{"formula": "rhombohedral Ca4PdO6", "sg": "R-3c", "case": "(0001) plane strained biaxially by -2.4%", "xc": "LAK", "hole effective mass m_h* harmonically averaged over directions [m0]": 2.032, "strain energy [meV atom⁻¹]": 10.15, "mean in-plane stress σ_∥ (positive = tensile) [GPa]": -5.664}
{"formula": "monoclinic Zr2TiN3", "sg": "C2/m", "case": "uniaxial ε_[010] = -2.4%, ε_⊥ = 0", "xc": "DFT-PBE", "mean nearest-neighbor separation [Å]": 2.196, "shortest center-to-vertex distance in the N coordination polyhedron [Å]": 2.143, "longest center-to-vertex distance in the N coordination polyhedron [Å]": 2.302}
{"formula": "hexagonal Cr3ZnInO8", "sg": "P63mc", "xc": "PBE+U", "cell volume per atom [Å³ per atom]": 12}
{"formula": "orthorhombic W2TeO9", "sg": "Cmmm", "xc": "DFT-PBEsol", "theoretical band gap E_g [eV]": 0.6}